Calculated properties

Mg2Cr3TiS8 [R-3m] was studied in r2SCAN meta-GGA, where its N_v at 300 K equals 2e+20 cm⁻³, its energy separation to the next valence band of the same spin equals 1.21 eV and its energy separation between the spin-up and spin-down valence-band maxima equals 1.45 eV. Within r²SCAN+U+rVV10, Cl6 K1 Pb1 V1 [P312] is found to have a N_v at 300 K of 9.2e+19 cm⁻³, an energy separation to the next valence band of the same spin of 0.29 eV and an energy separation between the spin-up and spin-down valence-band maxima of 0.75 eV. Bi1 Cl6 Cs1 V1 [P312] was studied in r²SCAN+U+rVV10, where its N_v at 300 K equals 7.4e+20 cm⁻³, its energy separation to the next valence band of the same spin equals 0.05 eV and its energy separation between the spin-up and spin-down valence-band maxima equals 1.92 eV. Within r²SCAN+rVV10, Cl6 Cs1 K1 Nb1 [P-31c] is found to have a N_v at 300 K of 3.4e+20 cm⁻³, an energy separation to the next valence band of the same spin of 0.00 eV and an energy separation between the spin-up and spin-down valence-band maxima of 2.53 eV. Ba1 O10 [P4/mcc] was studied in r²SCAN+rVV10, where its N_v at 300 K equals 7.6e+19 cm⁻³, its energy separation to the next valence band of the same spin equals 0.00 eV and its energy separation between the spin-up and spin-down valence-band maxima equals 0.43 eV. KZnNpSe3 [Cmcm] was studied in r²SCAN+rVV10, where its N_v at 300 K equals 5.5e+19 cm⁻³, its energy separation to the next valence band of the same spin equals 0.00 eV and its energy separation between the spin-up and spin-down valence-band maxima equals 1.78 eV. RbCo(SeO4)2 [P-1] was studied in r²SCAN+U, where its N_v at 300 K equals 2.4e+20 cm⁻³, its energy separation to the next valence band of the same spin equals 0.01 eV and its energy separation between the spin-up and spin-down valence-band maxima equals 0.05 eV. Np1 O8 Pu1 Y2 [Pmmm] was studied in r2SCAN meta-GGA, where its N_v at 300 K equals 5.6e+19 cm⁻³, its energy separation to the next valence band of the same spin equals 0.18 eV and its energy separation between the spin-up and spin-down valence-band maxima equals 0.98 eV.